First-principles data

LiMgZrAu in F-43m by HSE → calculated smallest direct gap 0.587 eV